Calculated properties

We ran r2SCAN on B-Ta2O5 (C2/c) and found that its total magnetic moment per atom is 0.00 μB/atom.